First-principles data

We ran DFT (LDA) on Ba2PdCuP2 in P-6m2 and found that its density of states N(E) averaged over approximately EF ± 0.2 eV is 0.308 states/eV per atom.

When intermetallic Ti2NbPt3(001) surface in Imma, orthorhombic (11.8 Å thin film) is calculated with DFT (PBEsol), the density of states N(E) averaged over approximately EF ± 0.2 eV is 1.016 states/eV per atom and the largest single-site spin moment (m_max) is 0.000 μ_B.